Calculated properties

Compound	Symmetry	Functional	Lattice constant a [Å]	Lattice constant b [Å]	Lattice constant c [Å]	Cell angle α [degrees]	Cell angle β [degrees]	Cell angle γ [degrees]
Pb2V2O11Se2	P-1	DFT-LDA	6.696	7.040	9.629	96.64	93.04	95.92